DFT results

Formula & Space group & Case & Theory & Remark & Result \\
\hline
β-Si3N4 & P63/m & Ge on Si's site next to a vacancy of N, on the N site with 3 Si neighbours at a mean 1.73 Å, net spin 0 μB at charge +1 and 1 μB at charge 0, in a metastable form at charge +1 & HISS + one-dimensional multiphonon theory with HSE06 coupling & from an extrapolated curve; other routes probably dominate; depends on where the coupling is taken; such values missed their lab check badly, and real capture can be far faster & electron trapping cross-section at 300 K, direct multiphonon mechanism, trap charge +1 before capture 4.7e-20 cm² \\
monoclinic HfO2 & P21/c & interstitial Cu, net spin 0 μB at charge +3 and 1 μB at charge +2 & DD-r2SCAN + one-dimensional multiphonon theory with HSE06 coupling & the host also self-traps holes; the repulsion is overstated; such values missed their lab check badly, and real capture can be far faster & σp (direct multiphonon, 300 K, q = +2) 9.8e-20 cm² \\
wurtzite GaN & - & Sc_Ga–H_i pair, total magnetic moment 1 μB for q = 0 and 0 μB for q = -1 & HSE06 + one-dimensional multiphonon theory & one charge is never the lowest (negative U); the pair isn't bound at some charges; such values missed their lab check badly, and real capture can be far faster & electron trapping cross-section at 300 K, direct multiphonon mechanism, trap charge 0 before capture 6.7e-15 cm²; electron trapping cross-section at 150 K, direct multiphonon mechanism, trap charge 0 before capture 6.4e-15 cm²; electron trapping cross-section at 450 K, direct multiphonon mechanism, trap charge 0 before capture 7.4e-15 cm²; nonradiative electron capture coefficient at 300 K, direct multiphonon emission, for a center initially in charge state 0 1.8e-07 cm³/s; activation energy of the electron capture cross-section near 300 K, charge state 0 0.01 eV \\
InGaZnO4 & P2/m & point defect Va_O, ordered-cation cell, O site, neighbours 3 In + 1 Zn, d_avg = 2.12 Å, M = 0 μB (q = +2), M = 1 μB (q = +1), metastable at q = +2 & HSE06 + one-dimensional multiphonon theory & one charge is never the lowest (negative U); from an extrapolated curve; near or past the s-wave limit, so it only shows fast capture; such values missed their lab check badly, and real capture can be far faster & electron trapping cross-section at 300 K, direct multiphonon mechanism, trap charge +2 before capture 6.5e-13 cm²; electron trapping cross-section at 150 K, direct multiphonon mechanism, trap charge +2 before capture 3.9e-13 cm²; electron trapping cross-section at 450 K, direct multiphonon mechanism, trap charge +2 before capture 7.2e-13 cm²; nonradiative electron capture coefficient at 300 K, direct multiphonon emission, for a center initially in charge state +2 1.5e-05 cm³/s; activation energy of the electron capture cross-section near 300 K, charge state +2 0.01 eV \\
α-quartz SiO2 & - & point defect S_O, total magnetic moment 1 μB for q = +1 and 0 μB for q = 0 & DD-r2SCAN + one-dimensional multiphonon theory with HSE06 coupling & such values missed their lab check badly, and real capture can be far faster & σp (direct multiphonon, 300 K, q = 0) 7.2e-23 cm² \\
diamond cubic Si & Fd-3m & Sb_Si–Cl_i pair, spin-polarized, total moment 1 μB at charge state +1 and 0 μB at charge state 0, not the lowest-energy structure but a metastable one at charge state 0 & r2SCAN + one-dimensional multiphonon theory with HSE06 coupling & one charge is never the lowest (negative U); the pair isn't bound at some charges; one vibration describes it poorly; from an extrapolated curve; other routes probably dominate; near or past the s-wave limit, so it only shows fast capture; such values missed their lab check badly, and real capture can be far faster & electron trapping cross-section at 300 K, direct multiphonon mechanism, trap charge +1 before capture 2.5e-13 cm² \\
4H-SiC & P63mc & H_i–H_i pair, total magnetic moment 1 μB for q = -1 and 0 μB for q = -2 & HISS + one-dimensional multiphonon theory with HSE06 coupling & one charge is never the lowest (negative U); the pair isn't bound at some charges; such values missed their lab check badly, and real capture can be far faster & electron trapping cross-section at 300 K, direct multiphonon mechanism, trap charge -1 before capture 9.1e-19 cm² \\